Computed values

According to HSE06 hybrid DFT, LaCoNiP2 (lanthanum cobalt nickel phosphide) (I-4m2) has a computed energy band gap of 0.00 eV.
At the HSE06 hybrid DFT level, Mg2TaN3 (magnesium tantalum nitride) (Cmc21) shows a computed energy band gap of 4.22 eV.
At the HSE06 hybrid DFT level, a film, in (110) orientation, of Hf3RuPd2 intermetallic (thickness ~9 Å, Pt replacing the outermost Pd atoms) shows a computed energy band gap of 0.00 eV.
According to r²SCAN+rVV10, the (001) facet of NbRhNi2 intermetallic (Pmmn) (4.6 Å slab) has a computed energy band gap of 0.00 eV.
At the r2SCAN meta-GGA level, TiVB2 (titanium vanadium boride) (Pm) shows a computed energy band gap of 0.00 eV.
At the HSEsol+SOC level, the (110) facet of SrRhZn intermetallic (Pnma) (7.7 Å slab) shows a computed energy band gap of 0.00 eV.
At the MS0 level, the (001) facet of Ca2ScO3 (calcium scandium oxide) (Immm) (19.7 Å slab) shows a computed energy band gap of 0.00 eV.
At the HISS level, Ca2Pd3 intermetallic (P4/mbm) shows a computed energy band gap of 0.00 eV.
At the HSE06 hybrid DFT level, InAl2P2Sb (Imm2) shows a computed energy band gap of 1.18 eV.
According to HSE06 hybrid DFT, the (100) facet of SrMgSn intermetallic (Pnma) (4.0 Å slab) has a computed energy band gap of 0.00 eV.
According to r2SCAN meta-GGA, the (100) facet of Ga2Sn2Bi intermetallic (P4/mbm) (8.5 Å slab) has a computed energy band gap of 0.00 eV.
According to HSE06 hybrid DFT, the (100) surface of SrIrGe3 (I4mm) (13.3 Å film) has a computed energy band gap of 0.00 eV.
According to DFT (PBEsol), Np2SO (P4/mmm) has a computed energy band gap of 0.00 eV.
According to DFT-LDA, the (110) facet of CoNi3 intermetallic (P4/mmm) (6.9 Å slab) has a computed energy band gap of 0.00 eV.
At the DFT (PBEsol) level, the (101) facet of PdNiSn4 intermetallic (P4/mmm) (7.3 Å slab) shows a computed energy band gap of 0.00 eV.
At the rMS-RPBEl level, the (001) facet of K2Na2ThO4 (potassium sodium thorium oxide) (C2/m) (7.1 Å slab) shows a computed energy band gap of 1.51 eV.